Li₂H₆SO₃ in #38 was studied in rVV10, where its orientationally averaged effective hole mass (harmonic average) equals 1.200 m0 and its ω_max(Γ) of the simulation cell equals 3481 cm⁻¹.
Within DFT-PBEsol, MgScZr₂ in #99 is found to have a Debye temperature from elastic wave velocities of 302.2 K.
CdAg₂VS₄ in #82 was studied in DFT-HSE06, where its net magnetization equals 0.12 μB per atom.
MnPtNi2N in P4/mmm was studied in DFT-HSE06 (remark: doubtful), where its formation enthalpy equals -0.34 eV per atom.
CsNaLiLaI₆ in #146 was studied in DFT-r2SCAN, where its density equals 4.042 g cm⁻³, its mean nearest-neighbour (NN) spacing equals 3.167 angstrom, its lattice parameter a equals 8.182 angstrom, its lattice constant c equals 22.60 angstrom, its Na–neighbour distance averaged over the 6 closest atoms equals 3.259 angstrom and its Li–neighbour distance averaged over the 6 closest atoms equals 3.091 angstrom.
Within GFN1-xTB (tight binding), Ga4P2AsSb in P-4m2 (remark: without LO-TO splitting) is found to have an ω_max(Γ) of 320 cm⁻¹.
Ba₂OsBiO₆ in #148 was studied in SevenNet-l3i5+D3(BJ) (machine-learned potential) (remark: not the ground state), where its second-order elastic constant C11 equals 154.1 GPa, its second-order elastic constant C12 equals 160.5 GPa, its second-order elastic constant C13 equals 103.5 GPa, its second-order elastic constant C33 equals 164.1 GPa and its second-order elastic constant C44 equals 8.43 GPa.
Within DFT-HSE06, HfZr₃Ga₂ in #42 is found to have an average DOS within approximately ±0.2 eV of the Fermi level of 0.761 states/eV per atom.
SrNiAuCd in #160 (constrained to the SrNiAuZn lattice) was studied in DFT-r2SCAN, where its average DOS within approximately ±0.2 eV of the Fermi level equals 0.371 states/eV per atom and its average vF equals 5.834 10⁵ m/s.
Within optPBE-vdW, ZrTiPd in #129 ((001)-plane biaxial strain: +1.6%, cell clamped out of plane) is found to have an average DOS within approximately ±0.2 eV of the Fermi level of 0.884 states/eV per atom, a ΔE vs. the undeformed cell of 7.110 meV per atom and a mean in-plane stress (negative in compression) of 4.128 GPa.
Within DFT-r2SCAN, AlB₂N₃ in #44 (under an applied pressure of 6 GPa) is found to have a distance from boron to the furthest atom in its first coordination sphere of 1.626 angstrom and a (V − V0)/V0 of -1.867 %.
Pd₇Ag in #225 was studied in HSE12s (remark: doubtful), where its average DOS within approximately ±0.2 eV of the Fermi level equals 1.322 states/eV per atom.